Computed values

DD-RSH-CAM, with the vacuum from r²SCAN predicts that the (11-20) surface of Zr2N2Se (space group P-3m1) (against: water) has an E_vac − E_VBM (DD-RSH-CAM) of 4.43 eV and an EA (DD-RSH-CAM) of 3.25 eV.

DD-RSH-CAM, with the vacuum from r²SCAN predicts that the defect chalcopyrite zinc indium selenide(100) surface (against: water) has an E_vac − E_VBM (DD-RSH-CAM) of 7.21 eV and an EA (DD-RSH-CAM) of 4.81 eV.